Formula & System & Method & Remark & Result \\
\hline
β-silicon carbide & K interstitial (K$_{i}$) & HSE06 & a lower state may be missing; this method missed its lab check & (0/+) CTL above the VBM 2.04 eV; (0/+) CTL below the CBM 0.19 eV \\
clean (001) surface of silicon with 2×1 periodicity & reaction H2O(g) → OH* + H* (dissociative adsorption) at the two atoms of one dimer (bare Ge and bare Ge), 2.36 nm² supercell & r2SCAN+rVV10 & - & transition-state interatomic distance of the O–Ge bond made in the reaction 1.94 Å; transition-state interatomic distance of the H–Ge bond made in the reaction 1.76 Å; R(O-H) in the transition-state geometry, bond broken 1.40 Å; lower bound on ν$_{imag}$ at the transition state 1235 cm^-1 \\